Q: What does r²SCAN give for orthorhombic Na₂MgGaF₇ (Imma)?
A: The energy offset between the first and second valence bands is 0.00 eV.

Q: What does r²SCAN give for Yb2ZnOsO6 (C2/m)?
A: The density of states at the Fermi level with spin-orbit coupling is 1.00 per eV per atom.

Task: estimate the r²SCAN result for orthorhombic Mg₈RhIr₂ (Immm).
Answer: dip position in the reflection spectrum 410 nm and reflectivity at the dip 47 %

Q: What does r²SCAN shifted to the HSE06 gap give for orthorhombic Sr₂C₃ (Fdd2)?
A: The refractive index n (λ → ∞) is 2.52, the electronic dielectric constant is 6.34, the index of refraction n for 589 nm light is 3.04, the long-wavelength Δn is 0.636, the birefringence at a wavelength of 589 nm is 1.114 and the direct absorption onset at α = 1 μm⁻¹ is 2.26 eV.